DFT results

Task: estimate the TASK result for a near-interface hydrogen interstitial in a-HfO2/ML-MoS2 (0.3 Å into the monolayer MoS2 from interface 1, bonded to 1 O at charge +1, bonded to 1 Hf at charge -1) (remark: one site in one model; one charge is only metastable; its depth differs with its charge; the same calculation in HSE06 missed its lab check).
Answer: (+1/-1) charge transition level above the VBM of monolayer MoS2 2.59 eV